Simulation summary

When InPd<sub>3</sub>Zn<sub>2</sub> (#123) is calculated with DFT-r2SCAN, the mean atomic volume is 15.2 Å^3/atom.
When FeSe<sub>2</sub>Tl<sub>2</sub> (#72) is calculated with DFT-PBEsol (remark: not the ground state; doubtful: it relaxed to a cell whose proportions differ from the given one's by over 8%), the mean atomic volume is 25.8 Å^3/atom.